1. Ba3Pb5O8 (barium lead oxide) (I4mm): r²SCAN+D3(BJ) calculated band gap 1.9 eV
2. intermetallic IrCo7Ni2(100) surface (C2/m), 6.2 Å film: PBEsol+DMFT calculated band gap 0.0 eV
3. LiNbO3-type ZnGeO3 (R3c): HSE06 calculated band gap 3.7 eV
4. intermetallic V11Cr(010) surface (Cmmm), 12.5 Å film: r²SCAN+rVV10 calculated band gap 0.0 eV
5. Ti3Ir2Pd (P4/mmm): HSE06 calculated band gap 0.0 eV
6. intermetallic Ti5ZnGa2(100) surface (I4/mmm), 6.0 Å film: LDA calculated band gap 0.0 eV
7. Sc4PtIn3 (P4/mmm): r²SCAN calculated band gap 0.0 eV
8. GaB2As2Sb (Imm2): r²SCAN-L calculated band gap 0.0 eV
9. Cd3O2Cl2(001) surface (P2_1/c), 8.9 Å film: HSE06 calculated band gap 3.1 eV
10. CaNi2O5 (Pmmn), (100) surface, 8.9 Å film: HSE06 calculated band gap 2.1 eV
11. Na2In2AsP (P-1): HSE06 calculated band gap 0.9 eV
12. Zr2O (zirconium oxide) (P-3m1), (11-20) facet, 8.2 Å film: HSE12 calculated band gap 0.0 eV